[DFT (r2SCAN)] B2 FeSi, -1% biaxial strain in the (110) plane: ρ_calc = 6.957 g/cm³, nearest-neighbor distance averaged over all atoms = 2.338 angstrom, min. Fe–1NN distance = 2.338 angstrom, longest Fe–neighbour distance in the first coordination sphere = 2.367 angstrom, perpendicular strain ε⊥ along the (110) normal = 0.863 %; vs observed: unstrained FeSi (P213): density = 6.16 g/cm³ (X-ray)